Computed values

strontium thiocyanate (Sr(SCN)2) (No. 15) / r²SCAN / ρ 2.52 g/cm^3 / energy relative to the most stable decomposition products 144 meV per atom / atomisation energy per atom 5.21 eV per atom
Pd3 Rb2 Se4 (No. 69) / r2SCAN+rVV10 / ρ 5.64 g/cm^3 / energy relative to the most stable decomposition products -58 meV per atom / atomisation energy per atom 3.67 eV per atom
Ag3 C6 Cd1 N6 Rb1 (No. 149) / r²SCAN / ΔH_f 0.2 eV per atom
C2 Li7 Nd1 (No. 123) / r2SCAN+rVV10 (remark: 4f moments left out) / magnetization M 0.1 μB per atom
Fe5 Hf1 (No. 216) / r²SCAN / maximum atomic magnetic moment μ_max 3.10 μB / magnetisation μ_0M 1.71 T / magnitude of the spin polarisation of the Fermi-level density of states 34 % / energy of the lowest non-ferromagnetic order relative to the ferromagnetic state 185 meV per magnetic atom
Na2CrF4 (P4/mmm) / r2SCAN+U / magnetization M 0.0 μB per atom
ordered Na0.4Li0.6N3 (No. 2) / r²SCAN / average volume per atom 12 A^3/atom
Be5 Mn9 Si13 (No. 107), double counting: fixed, kelvin: 1200 / PBEsol+DMFT at 1200 K with a fixed double counting / magnetic-ion contribution to the states at the poorer edge of the DMFT gap (0 if there is no gap or a wide band sets it) 0.0 %